Calculated properties

r2SCAN meta-GGA run on TiTaC2 (No. 123), dilute P solute (remark: it replaces C) finished: solution energy at the solubility limit = 1.94 eV, solute misfit volume = 9.6 Å³ per solute atom
r2SCAN with HSE06 band edges run on BaHfF6 (No. 67), Al_Hf defect (remark: further charges may be stable) finished: no-phonon line energy for electron trapping by the defect in charge state 0 = 6.17 eV, reorganisation energy λ for electron capture by a centre of charge 0 = 2.95 eV, average vibrational quantum for electron capture by a centre of charge 0 = 26 meV, lower-bound estimate of the Huang–Rhys parameter S for electron trapping in charge state 0 = 111.8, classical electron capture barrier ΔEb (initial charge 0) = 0.88 eV, emission peak energy for radiative electron capture in charge state 0 = 3.23 eV
r2SCAN with HSE06 band edges run on zincospiroffite (Zn2Te3O8), Te_Zn defect (remark: further charges may be stable) finished: 300 K emission peak width (FWHM) for capture of a VBM hole by the -2 charge state = 0.52 eV
r2SCAN meta-GGA run on NiPt3Si4 (P21/m), (100) surface, ending in half a plane of Si over Si and Ni2Pt2 finished: work function Φ = 4.96 eV